First-principles data

Q: What does r²SCAN give for interstitial hydrogen in wurtzite gallium nitride (space group P6₃mc) (charge +1, C3v symmetry, local vibrational mode: the 2nd highest of 2, mostly of atoms other than the defect's H, 2-fold degenerate, in a phonon gap)?
A: The share of the mode's kinetic energy (on an N 1.01 Å from the defect's H) is 0.36, the share of the mode's kinetic energy (on a nearby N) is 0.34 and the share of the mode's kinetic energy (on the defect's H) is 0.02.

Task: estimate the r²SCAN result for a complex of a niobium substitutional on hafnium and interstitial nitrogen in monoclinic hafnium oxide (charge 0, at a 3-fold site of O, C1 symmetry, local vibrational mode: the only one, mainly a stretch of O-N) (remark: the structure may be metastable in r2SCAN).
Answer: share of the mode's kinetic energy (on the defect's N) 0.56 and share of the mode's kinetic energy (on an O 1.47 Å from the defect's N) 0.40

Task: estimate the r²SCAN result for a complex of a carbon substitutional on silicon and a gallium substitutional on silicon in low quartz (silica) (charge 0, C1 symmetry, local vibrational mode: the 2nd highest of 2).
Answer: share of the mode's kinetic energy (on the defect's C) 0.62, share of the mode's kinetic energy (on an O 1.30 Å from the defect's C) 0.19, share of the mode's kinetic energy (on an O 1.31 Å from the defect's C) 0.09 and angle of the motion from the c axis (for the defect's C) 76 degrees

Task: estimate the r²SCAN result for a complex of antisite silicon on the carbon sublattice and a carbon interstitial in 4H-silicon carbide (4H polytype, charge 0, C1 symmetry, local vibrational mode: the 2nd highest of 3) (remark: may lie within the host's longitudinal optical band).
Answer: share of the mode's kinetic energy (on the defect's C) 0.47, share of the mode's kinetic energy (on a C 1.48 Å from the defect's C) 0.30, share of the mode's kinetic energy (on a Si 1.77 Å from the defect's C) 0.08, share of the mode's kinetic energy (on a Si 1.82 Å from the defect's C) 0.02 and angle of the motion from the c axis (for the defect's C) 24 degrees

Q: What does r²SCAN give for a complex of interstitial carbon and interstitial hydrogen in diamond cubic silicon (space group Fd-3m) (charge 0, C1 symmetry, local vibrational mode: the 2nd highest of 7, a bend or wag of H across its bond to C)?
A: The share of the mode's kinetic energy (on the defect's H) is 0.91, the share of the mode's kinetic energy (on the defect's C) is 0.08 and the angle of the motion from a ⟨110⟩ direction (for the defect's H) is 13 degrees.

Task: estimate the r²SCAN result for B on Si's site next to Hf on Si's site in beta-Si3N4 (space group P63/m) (charge 0, C1 but nearly Cs symmetry, local vibrational mode: the 2nd highest of 3, in a phonon gap) (remark: may lie within the host's longitudinal optical band).
Answer: share of the mode's kinetic energy (on the defect's B) 0.39, share of the mode's kinetic energy (on an N 1.58 Å from the defect's B) 0.33, share of the mode's kinetic energy (on an N 1.70 Å from the defect's B) 0.03 and angle of the motion from the c axis (for the defect's B) 90 degrees